Simulation summary

Zr2V3W (R-3m, no. 166) by r2SCAN-L -> density of states within about 0.4 eV of the Fermi level 1.441 states/eV per atom
Pt5Ni2Si (Pbam, no. 55) by r2SCAN+rVV10 -> density of states within about 0.4 eV of the Fermi level 0.713 states/eV per atom, spin polarisation near the Fermi level -44.69 %, largest spin moment on one atom 0.989 μB
Sr2PdCu4Sb3 (P-4m2, no. 115) by r²SCAN -> density of states within about 0.4 eV of the Fermi level 0.277 states/eV per atom
Cu2ZrTe3 (C2/m, no. 12) by GGA-PBEsol (remark: doubtful: it relaxed to a cell whose proportions differ from the given one's by over 8%) -> density of states within about 0.4 eV of the Fermi level 0.148 states/eV per atom
TiWRu3Co3 (P-4m2, no. 115) by GGA-PBEsol -> density of states within about 0.4 eV of the Fermi level 1.091 states/eV per atom
CoCuAl3 (R3m, no. 160), substitutional Ga impurity at the Al site (Ga_Al) (next to 3 Co), 1 in every 21 substituted by GGA-PBEsol -> density of states within about 0.4 eV of the Fermi level 0.715 states/eV per atom, spin polarisation near the Fermi level -30.53 %, net spin moment of the cell 6.147 μB, largest spin moment on one atom 0.981 μB
YAgAl (P3m1, no. 156), substitutional Cu impurity at the Ag site (Cu_Ag), 1 in every 18 substituted by HSEsol -> density of states within about 0.4 eV of the Fermi level 0.392 states/eV per atom
SrCd2Ge2 (I4/mmm), Sb substituting for Ge, 1 in 10 by DFT-LDA -> density of states within about 0.4 eV of the Fermi level 0.366 states/eV per atom
Ti7VC4 (R3m) by GGA-PBEsol -> density of states within about 0.4 eV of the Fermi level 0.626 states/eV per atom, shear modulus (Hill average) 71.25 GPa, Young's modulus (Hill average) 184.0 GPa, elastic constant C11 284.5 GPa, elastic constant C12 98.34 GPa, elastic constant C13 66.17 GPa
Mg2VRh5B2 (P4/mbm, no. 127), neutral Rh on the vanadium site (Rh_V), supercell size: 40 atoms by GGA-PBEsol -> density of states within about 0.4 eV of the Fermi level 0.425 states/eV per atom, spin polarisation near the Fermi level 5.60 %, net spin moment of the cell 0.649 μB, largest spin moment on one atom 0.330 μB
Ta5NbSi4 (P4/m) by WC -> density of states within about 0.4 eV of the Fermi level 0.548 states/eV per atom
9R-barium ruthenate, substitutional Ca impurity at the Ba site (Ca_Ba) (site 2 of 2), 1 in every 6 substituted by DFT-LDA -> density of states within about 0.4 eV of the Fermi level 0.592 states/eV per atom